Calculated properties

[r2SCAN+rVV10 with HSE06 band edges] cubic ScPdSb(100)/tetragonal PrOI(001) (remark: 4f levels left out): valence offset (film less substrate) = 3.51 eV, conduction offset (film less substrate) = -0.410 eV